| formula | space group | functional | result |
|---|---|---|---|
| HfTa2 | P-62m | HISS | DOS near E_F (about ±0.2 eV) 1.069 states/eV per atom |
| Ag3BiS2Te2 | C2 | hybrid DFT (HSE06) | V/N 29.2 Å³/atom |